DFT results

compound; space group; theory; remark; heat of formation [eV/atom]
WRu12; Im-3; HSE06; doubtful: it includes the strain energy of another functional's geometry; 0.3